Relaxed structures from a DFT study of these cases:
- tricarbonyl(2,3-dimethylbutadiene)ruthenium adsorbed on hydroxylated wurtzite ZnO(0001), with 5.6 bridging OH per nm²
- the reaction Ru(dmbd)(CO)3 → RuC9H10O3* (in which the surface's O-H bond parts; Ru(dmbd)(CO)3 = tricarbonyl(2,3-dimethylbutadiene)ruthenium) on hydroxylated wurtzite ZnO(0001), with 5.6 bridging OH per nm²
- the reaction Ru(dmbd)(CO)3 → Ru(dmbd)(CO)2* + CO (Ru(dmbd)(CO)3 = tricarbonyl(2,3-dimethylbutadiene)ruthenium) on hydroxylated wurtzite ZnO(0001), with 5.6 bridging OH per nm²
- the reaction O-H* + Ru(dmbd)(CO)3 → O-Ru(CO)3(dmbd·H)* (Ru(dmbd)(CO)3 = tricarbonyl(2,3-dimethylbutadiene)ruthenium) on hydroxylated wurtzite ZnO(0001), with 5.6 bridging OH per nm²

They can include metastable forms and reference structures, such as a clean host or a free molecule. Learned potentials proposed many of the starting structures, and made any amorphous part.

A slab (C9H22O57RuZn48), relaxed in r2SCAN+rVV10 with the first 54 atoms held:
137
Lattice="11.174 0 0 -5.587 9.677 0 0 0 32.5" pbc="T T F"
H 0.863 1.576 6
H 6.45 1.576 6
H 0.863 4.802 6
H 6.45 4.802 6
H 0.863 8.027 6
H 6.45 8.027 6
O 0.86 1.577 6.964
O 6.447 1.577 6.964
O 3.672 3.197 6.997
O 9.259 3.197 6.997
O 0.86 4.803 6.964
O 6.447 4.803 6.964
O -1.915 6.423 6.997
O 3.672 6.423 6.997
O 0.86 8.028 6.964
O 6.447 8.029 6.964
O -1.915 9.648 6.997
O 3.672 9.648 6.997
Zn 4.475 1.585 7.592
Zn 10.062 1.585 7.592
Zn 1.898 3.19 7.625
Zn 7.486 3.19 7.625
Zn -1.112 4.81 7.592
Zn 4.475 4.81 7.592
Zn -3.688 6.416 7.625
Zn 1.898 6.416 7.625
Zn -1.112 8.036 7.592
Zn 4.475 8.036 7.592
Zn -3.688 9.642 7.625
Zn 1.898 9.642 7.625
O 4.606 1.587 9.586
O 10.193 1.587 9.586
O 1.752 3.179 9.559
O 7.339 3.179 9.559
O -0.981 4.812 9.586
O 4.606 4.812 9.586
O 1.752 6.405 9.559
O 7.339 6.405 9.559
O -0.981 8.038 9.586
O 4.606 8.038 9.586
O -3.836 9.63 9.559
O 1.752 9.63 9.559
Zn 3.638 3.2 10.166
Zn 9.225 3.2 10.166
Zn -1.949 6.425 10.166
Zn 3.638 6.425 10.166
Zn -1.949 9.651 10.166
Zn 3.638 9.651 10.166
Zn 0.864 1.565 10.272
Zn 6.451 1.565 10.272
Zn 0.864 4.791 10.272
Zn 6.451 4.79 10.272
Zn 0.864 8.016 10.272
Zn 6.451 8.016 10.272
O 3.6 3.215 12.14
O 9.183 3.175 12.139
O -1.965 6.38 12.11
O 3.639 6.434 12.127
O -1.998 9.613 12.145
O 6.41 1.568 12.2
O 0.897 4.821 12.234
O 6.463 4.79 12.191
O 0.845 8.017 12.214
O 6.483 8.031 12.227
O 3.585 9.674 12.178
O 0.902 1.584 12.27
Zn 4.517 1.574 12.723
Zn -1.023 4.79 12.741
Zn 4.581 8.042 12.691
Zn 10.169 1.614 12.752
Zn 4.585 4.814 12.751
Zn -1.056 7.987 12.764
Zn 1.809 3.228 12.943
Zn 7.334 3.174 12.894
Zn 7.401 6.374 12.881
Zn 1.825 6.451 12.896
Zn 1.699 9.643 12.88
Zn -3.788 9.622 12.959
O 4.409 1.554 14.647
O -0.968 4.669 14.666
O 4.628 4.853 14.675
O -1.118 7.899 14.687
O 4.604 8.152 14.657
O 10.199 1.579 14.76
O 7.276 3.084 14.827
O 7.43 6.344 14.81
O 1.944 6.542 14.861
O 1.682 9.645 14.882
Zn 9.143 0.012 14.98
O 1.829 3.296 14.99
O -3.817 9.592 15.022
Zn 9.138 3.17 15.316
Zn 0.869 1.622 15.435
Zn 3.782 3.256 15.362
Zn 0.833 4.978 15.4
Zn 3.822 6.474 15.357
Zn 6.41 7.876 15.407
Zn -1.863 9.556 15.373
Zn -1.877 6.238 15.512
Zn 6.185 1.574 15.594
Zn 0.658 8.016 15.61
Zn 6.438 4.769 15.706
O -0.023 6.333 16.643
O 5.323 3.19 16.722
O 5.401 6.579 16.683
O -0.297 9.609 16.706
O -2.881 5.076 17.03
O 9.342 3.154 17.293
O 0.421 1.873 17.419
H -0.456 2.364 17.52
H -0.139 6.156 17.588
H 5.367 6.676 17.639
H -0.468 9.498 17.647
H 5.222 3.148 17.677
C -2.138 4.323 17.774
H 1.042 2.371 17.969
O 1.44 4.219 19.003
O -1.882 7.833 18.958
H 7.076 2.591 19.088
C -1.706 6.717 19.228
C 0.355 4.56 19.273
H 6.285 4.09 19.605
Ru -1.445 4.897 19.642
H 9.291 2.043 19.695
C 6.876 3.238 19.945
C 9.363 2.864 20.401
C 8.172 3.651 20.582
H 6.268 2.67 20.657
H 6.49 5.848 20.726
H -1.161 2.668 21.246
C 8.309 4.84 21.357
C 7.17 5.793 21.576
H -3.626 6.795 21.777
C -1.561 5.132 21.872
H -0.953 4.346 22.302
H -1.428 6.104 22.334
H 6.587 5.481 22.449

A slab (H12O54Zn48), relaxed in r2SCAN+rVV10 with the first 54 atoms held:
114
Lattice="11.174 0 0 -5.587 9.677 0 0 0 32.5" pbc="T T F"
H 0.863 1.576 6
H 6.45 1.576 6
H 0.863 4.802 6
H 6.45 4.802 6
H 0.863 8.027 6
H 6.45 8.027 6
O 0.86 1.577 6.964
O 6.447 1.577 6.964
O 3.672 3.197 6.997
O 9.259 3.197 6.997
O 0.86 4.803 6.964
O 6.447 4.803 6.964
O -1.915 6.423 6.997
O 3.672 6.423 6.997
O 0.86 8.028 6.964
O 6.447 8.029 6.964
O -1.915 9.648 6.997
O 3.672 9.648 6.997
Zn 4.475 1.585 7.592
Zn 10.062 1.585 7.592
Zn 1.898 3.19 7.626
Zn 7.486 3.19 7.626
Zn -1.112 4.81 7.592
Zn 4.475 4.81 7.592
Zn -3.688 6.416 7.626
Zn 1.898 6.416 7.626
Zn -1.112 8.036 7.592
Zn 4.475 8.036 7.592
Zn -3.688 9.642 7.626
Zn 1.898 9.642 7.626
O 4.606 1.587 9.586
O 10.193 1.587 9.586
O 1.752 3.179 9.559
O 7.339 3.179 9.559
O -0.981 4.812 9.586
O 4.606 4.812 9.586
O 1.752 6.405 9.559
O 7.339 6.405 9.559
O -0.981 8.038 9.586
O 4.606 8.038 9.586
O -3.836 9.63 9.559
O 1.752 9.63 9.559
Zn 3.638 3.2 10.166
Zn 9.225 3.2 10.166
Zn -1.949 6.425 10.166
Zn 3.638 6.425 10.166
Zn -1.949 9.651 10.166
Zn 3.638 9.651 10.166
Zn 0.864 1.565 10.272
Zn 6.451 1.565 10.272
Zn 0.864 4.791 10.272
Zn 6.451 4.79 10.272
Zn 0.864 8.016 10.272
Zn 6.451 8.016 10.272
O 9.207 3.244 12.143
O -1.987 6.434 12.129
O 3.644 6.393 12.109
O -2 9.625 12.128
O 3.57 9.665 12.143
O 0.871 1.599 12.221
O 3.587 3.14 12.151
O 0.856 4.77 12.226
O 6.471 4.797 12.209
O 0.928 8.029 12.217
O 6.445 8.039 12.207
O 6.452 1.576 12.271
Zn 10.14 1.602 12.694
Zn 4.564 4.759 12.684
Zn -0.994 8.031 12.685
Zn 4.542 8.041 12.689
Zn 4.533 1.532 12.777
Zn -1.027 4.858 12.803
Zn 1.817 6.371 12.844
Zn 7.398 3.211 12.905
Zn 7.36 6.428 12.891
Zn -3.826 9.652 12.902
Zn 1.779 3.191 12.991
Zn 1.777 9.638 12.979
O 10.074 1.634 14.624
O 4.572 4.672 14.61
O -0.864 8.049 14.598
O 4.479 8.042 14.616
O 4.504 1.388 14.751
O -1.069 4.99 14.759
O 1.937 6.289 14.778
O 7.435 3.255 14.911
O 7.311 6.45 14.85
O -3.885 9.664 14.865
O 1.806 3.181 14.996
O 1.756 9.654 15.068
Zn -1.828 3.291 15.341
Zn 3.791 6.339 15.272
Zn 3.717 9.673 15.341
Zn 6.338 1.681 15.407
Zn 3.719 3.093 15.355
Zn -1.973 6.612 15.374
Zn 0.891 7.846 15.436
Zn -2.007 9.445 15.367
Zn 6.308 4.83 15.518
Zn 6.249 8.049 15.517
Zn 0.659 1.594 15.561
Zn 0.731 4.867 15.676
O 5.356 3.038 16.693
O -0.298 3.239 16.721
O 5.324 6.358 16.666
O 5.289 9.665 16.697
O -2.165 8.036 16.845
O 0.538 6.537 16.902
H -0.236 6.735 17.442
H -2.909 8.046 17.455
H 10.738 0.005 17.648
H 5.278 2.933 17.645
H 5.127 6.302 17.605
H -0.422 3.275 17.673

A slab (C9H22O57RuZn48), relaxed in r2SCAN+rVV10 with the first 54 atoms held:
137
Lattice="11.174 0 0 -5.587 9.677 0 0 0 32.5" pbc="T T F"
H 0.863 1.576 6
H 6.45 1.576 6
H 0.863 4.802 6
H 6.45 4.802 6
H 0.863 8.027 6
H 6.45 8.027 6
O 0.86 1.577 6.964
O 6.447 1.577 6.964
O 3.672 3.197 6.997
O 9.259 3.197 6.997
O 0.86 4.803 6.964
O 6.447 4.803 6.964
O -1.915 6.423 6.997
O 3.672 6.423 6.997
O 0.86 8.028 6.964
O 6.447 8.029 6.964
O -1.915 9.648 6.997
O 3.672 9.648 6.997
Zn 4.475 1.585 7.592
Zn 10.062 1.585 7.592
Zn 1.898 3.19 7.625
Zn 7.486 3.19 7.625
Zn -1.112 4.81 7.592
Zn 4.475 4.81 7.592
Zn -3.688 6.416 7.625
Zn 1.898 6.416 7.625
Zn -1.112 8.036 7.592
Zn 4.475 8.036 7.592
Zn -3.688 9.642 7.625
Zn 1.898 9.642 7.625
O 4.606 1.587 9.586
O 10.193 1.587 9.586
O 1.752 3.179 9.559
O 7.339 3.179 9.559
O -0.981 4.812 9.586
O 4.606 4.812 9.586
O 1.752 6.405 9.559
O 7.339 6.405 9.559
O -0.981 8.038 9.586
O 4.606 8.038 9.586
O -3.836 9.63 9.559
O 1.752 9.63 9.559
Zn 3.638 3.2 10.166
Zn 9.225 3.2 10.166
Zn -1.949 6.425 10.166
Zn 3.638 6.425 10.166
Zn -1.949 9.651 10.166
Zn 3.638 9.651 10.166
Zn 0.864 1.565 10.272
Zn 6.451 1.565 10.272
Zn 0.864 4.791 10.272
Zn 6.451 4.79 10.272
Zn 0.864 8.016 10.272
Zn 6.451 8.016 10.272
O 9.151 3.192 12.118
O 3.597 6.364 12.142
O -1.983 6.45 12.118
O 3.589 9.626 12.118
O 0.855 1.573 12.202
O 6.469 1.594 12.238
O 3.607 3.156 12.16
O 0.869 4.818 12.206
O 6.466 4.824 12.25
O 0.898 8.02 12.247
O 6.464 8.033 12.211
O -1.961 9.662 12.155
Zn 10.123 1.58 12.67
Zn -1.046 4.811 12.661
Zn -1.017 8.035 12.739
Zn 4.551 8.005 12.666
Zn 4.589 1.572 12.815
Zn 4.562 4.768 12.756
Zn 1.75 3.192 12.881
Zn 1.791 6.389 12.949
Zn 7.397 6.449 12.924
Zn -3.805 9.65 12.89
Zn 1.791 9.66 12.92
Zn 7.364 3.205 12.961
O 10.056 1.562 14.591
O -1.118 4.794 14.56
O 4.503 7.962 14.584
O 4.556 4.675 14.728
O -0.991 8.036 14.69
O 4.664 1.553 14.799
O 1.686 3.196 14.836
O 1.777 0.001 14.855
O 7.407 0.001 14.926
O -3.736 6.529 14.915
O 7.353 3.257 14.979
O 1.8 6.354 14.976
Zn 3.568 3.102 15.26
Zn 9.3 3.194 15.311
Zn -1.942 9.598 15.316
Zn 3.742 9.592 15.298
Zn -1.845 6.403 15.428
Zn 3.712 6.354 15.362
Zn 0.835 8.012 15.395
Zn 0.651 1.559 15.496
Zn 6.363 4.976 15.462
Zn 6.264 8.065 15.549
Zn 0.587 4.772 15.595
Zn 6.465 1.608 15.665
O 5.368 9.594 16.624
O -0.267 3.088 16.67
O 5.263 6.456 16.654
O -0.592 5.93 16.874
O 4.116 0.154 17.275
O 3.237 2.644 17.267
O 0.385 8.6 17.272
H 9.086 1.433 17.427
H 3.554 1.7 17.406
H -0.299 6.706 17.369
H 2.293 2.668 17.466
C 5.371 0.001 17.554
H -0.415 3.3 17.596
O 6.829 4.338 17.601
H 5.251 6.304 17.602
H 5.213 9.575 17.572
C 6.591 3.226 17.887
H 2.902 9.515 18.086
C 8.471 0.922 18.162
Ru 6.409 1.524 18.619
H -1.899 3.452 18.859
H 1.677 8.752 19.412
C 8.442 1.563 19.456
C 4.855 2.009 19.59
C 9.271 2.785 19.724
H -0.868 2.493 19.931
C 1.222 9.534 20.007
O 3.979 2.283 20.283
C 7.564 1.001 20.428
H 8.913 3.362 20.574
H 0.442 9.191 20.677
C 7.368 1.589 21.794
H 7.404 2.677 21.802
H 6.407 1.278 22.203
H 8.147 1.222 22.47
